Task: estimate the HSEsol result for Al4 Sr1 Zn3 (P4/mmm).
Answer: density of states within about 0.2 eV of the Fermi level 0.295 states/eV per atom

Task: estimate the rev-vdW-DF2 result for hexagonal Sb$_2$Te (+2% isotropic strain within the (0001) plane).
Answer: density of states within about 0.2 eV of the Fermi level 0.064 states/eV per atom, energy relative to the unstrained cell 5.438 meV/atom and mean in-plane stress, positive in tension 1.382 GPa

Q: What does DFT (LDA) give for Ge3Si2C (I-4m2) (at 5 GPa)?
A: The density of states within about 0.2 eV of the Fermi level is 0.052 states/eV per atom.

Q: What does SG4 give for PdSnS2 (R-3m)?
A: The density of states within about 0.2 eV of the Fermi level is 0.557 states/eV per atom and the mean Fermi velocity is 6.391 10⁵ m/s.

Q: What does DFT-HSE06 give for Hf2 Mo1 Si6 (C222)?
A: The density of states within about 0.2 eV of the Fermi level is 0.192 states/eV per atom.

Q: What does DFT-HSE06 give for Mg2YIr2 (I4/mmm) (on the lattice of Mg2YFe2)?
A: The density of states within about 0.2 eV of the Fermi level is 0.303 states/eV per atom.

Task: estimate the TPSS result for Au1 Co2 Cu1 (P4/mmm).
Answer: density of states within about 0.2 eV of the Fermi level 0.842 states/eV per atom, mean Fermi velocity 2.942 10⁵ m/s, spin polarisation near the Fermi level -68.92 % and largest spin moment on one atom 1.798 μB

Task: estimate the DFT-r2SCAN result for Sn3Pb6Si (R3m).
Answer: density of states within about 0.2 eV of the Fermi level 0.210 states/eV per atom

Task: estimate the DFT (LDA) result for In1 Pt1 Rh1 Zr1 (I$\bar{4}$m2).
Answer: density of states within about 0.2 eV of the Fermi level 0.429 states/eV per atom and mean Fermi velocity 2.284 10⁵ m/s

Task: estimate the DFT-PBEsol result for Ge2 Ru3 Ta1 (P4/mmm) (uniaxial [001] strain of -1.6%).
Answer: density of states within about 0.2 eV of the Fermi level 0.538 states/eV per atom and uniaxial stress, positive in tension -3.397 GPa

Q: What does DFT-r2SCAN give for PdCuGa4 (P4/mmm) (remark: doubtful: two programs disagree under PBEsol)?
A: The density of states within about 0.2 eV of the Fermi level is 0.303 states/eV per atom, the Drude plasma energy (mean over directions) is 7.832 eV, the Drude plasma energy (in the basal plane) is 8.061 eV, the Drude plasma energy (along c) is 7.353 eV, the resistivity times mean free path, ρλ (mean over directions) is 9.254 10⁻¹⁶ Ω m² and the resistivity times mean free path, ρλ (in the basal plane) is 8.733 10⁻¹⁶ Ω m².

Task: estimate the HSEsol result for NbZr2C (Cmcm) (+3% biaxial strain in the (010) plane).
Answer: density of states within about 0.2 eV of the Fermi level 0.714 states/eV per atom, energy relative to the unstrained cell 26.11 meV/atom and mean in-plane stress, positive in tension 7.965 GPa

Task: estimate the DFT-PBEsol result for Cu1 Ir1 (Pm$\bar{3}$m).
Answer: density of states within about 0.2 eV of the Fermi level 1.730 states/eV per atom, mean Fermi velocity 3.167 10⁵ m/s, shear modulus (Hill average) 60.42 GPa, Young's modulus (Hill average) 168.8 GPa, elastic constant C11 284.6 GPa and elastic constant C12 266.2 GPa

Task: estimate the OFR2 result for C4 Mo1 Si2 W1 (P3m1) (uniaxial [0001] strain of +2%).
Answer: density of states within about 0.2 eV of the Fermi level 0.429 states/eV per atom, energy relative to the unstrained cell 5.629 meV/atom and uniaxial stress, positive in tension 8.075 GPa

Q: What does N12 give for Sn1 Ta1 V1 (Imma) (in the TaVGa lattice)?
A: The density of states within about 0.2 eV of the Fermi level is 0.745 states/eV per atom.

Q: What does vdW-DF-cx give for Bi1 In4 Sb3 (I4mm)?
A: The density of states within about 0.2 eV of the Fermi level is 0.328 states/eV per atom.

Task: estimate the DFT-HSE06 result for Al2 In1 Ni1 Ti3 Zn2 (Amm2).
Answer: density of states within about 0.2 eV of the Fermi level 0.309 states/eV per atom

Q: What does rSCAN give for C2 N3 Ta4 W1 (P3m1)?
A: The density of states within about 0.2 eV of the Fermi level is 0.257 states/eV per atom.

Task: estimate the DFT-r2SCAN result for MgZrRh (P4/nmm).
Answer: density of states within about 0.2 eV of the Fermi level 0.509 states/eV per atom, Drude plasma energy (mean over directions) 3.602 eV, Drude plasma energy (in the basal plane) 3.924 eV, Drude plasma energy (along c) 2.853 eV, resistivity times mean free path, ρλ (mean over directions) 17.18 10⁻¹⁶ Ω m² and resistivity times mean free path, ρλ (in the basal plane) 14.82 10⁻¹⁶ Ω m²

Q: What does DFT-r2SCAN give for 2H-gold?
A: The density of states within about 0.2 eV of the Fermi level is 0.278 states/eV per atom.

Q: What does DFT (LDA) give for Ag1 Au1 Sc1 (I4mm) (uniaxial [110] strain of +2%)?
A: The density of states within about 0.2 eV of the Fermi level is 0.369 states/eV per atom, the mean Fermi velocity is 5.443 10⁵ m/s, the energy relative to the unstrained cell is 4.284 meV/atom and the uniaxial stress, positive in tension is 3.988 GPa.

Task: estimate the mBEEF result for Ba5 Mg1 (P$\bar{6}$2m).
Answer: density of states within about 0.2 eV of the Fermi level 1.291 states/eV per atom

Task: estimate the HSEsol result for Ag1 Ca2 Cd1 (P4/mmm).
Answer: density of states within about 0.2 eV of the Fermi level 0.604 states/eV per atom

Q: What does AM05 give for Cd3 Hg1 S2 Se2 (R3m)?
A: The density of states within about 0.2 eV of the Fermi level is 0.359 states/eV per atom.

Q: What does DFT-HSE06 give for Cu1 Ir1 Mo6 (Pm$\bar{3}$)?
A: The density of states within about 0.2 eV of the Fermi level is 0.859 states/eV per atom.

Task: estimate the WC result for ZrMo3C2N2 (Pmmm).
Answer: density of states within about 0.2 eV of the Fermi level 0.659 states/eV per atom

Task: estimate the r²SCAN+rVV10 result for S2 Se2 Sn1 W1 (P$\bar{3}$m1) (in the VSnS$_2$Se$_2$ lattice).
Answer: density of states within about 0.2 eV of the Fermi level 0.241 states/eV per atom

Q: What does TM give for Hf1 Si1 Ta1 (P4/nmm)?
A: The density of states within about 0.2 eV of the Fermi level is 0.403 states/eV per atom.

Task: estimate the DFT-PBEsol result for Ir1 Zr2 (I4/mcm).
Answer: density of states within about 0.2 eV of the Fermi level 1.197 states/eV per atom

Task: estimate the AM05 result for La1 Lu2 Zn1 (P4mm) (in the LaSc$_2$Zn lattice).
Answer: density of states within about 0.2 eV of the Fermi level 0.996 states/eV per atom and mean Fermi velocity 3.160 10⁵ m/s

Q: What does DFT-PBEsol give for Co1 O2 Sn1 (P6$_3$/mmc)?
A: The density of states within about 0.2 eV of the Fermi level is 0.231 states/eV per atom, the shear modulus (Hill average) is 60.42 GPa, the Young's modulus (Hill average) is 161.3 GPa, the elastic constant C11 is 287.9 GPa, the elastic constant C12 is 123.1 GPa and the elastic constant C13 is 82.06 GPa.

Task: estimate the DFT-PBEsol result for C1 N1 Zr4 (Cmmm) (-2% isotropic strain within the (010) plane).
Answer: density of states within about 0.2 eV of the Fermi level 0.618 states/eV per atom, energy relative to the unstrained cell 15.77 meV/atom and mean in-plane stress, positive in tension -8.091 GPa